At the LDA + Landauer transport level, the L10 TiAl(101) / 7 atomic planes of Ta-terminated rock-salt TaN(111) / L10 TiAl(101) junction (listed from the bottom up, matched at 8:13:8 surface cells, strained by up to 1.2%, each crystal's close-packed rows turned from the last one's by 14° then 14°, the two leads aligned) (remark: the same calculation in r2SCAN missed its lab check on sharp joins of pure metals; an idealized interface; its magnetic state is unsure) shows a resistance–area product (RA) of 2.45 fΩ m², a mean probability of electron backscattering at the interface of 68.2 % and an area-normalized Landauer conductance of 0.2785 ×10¹⁵ S/m².
At the r2SCAN + Landauer transport level, the Σ29 (423)[11-2] symmetric tilt grain boundary in CsCl-type RhAl (remark: this method missed its lab check on pure metals' clean boundaries; may not be converged) shows a resistance–area product (RA) of 2.98 fΩ m², a mean probability of electron backscattering at the interface of 55.7 % and an area-normalized Landauer conductance of 0.1871 ×10¹⁵ S/m².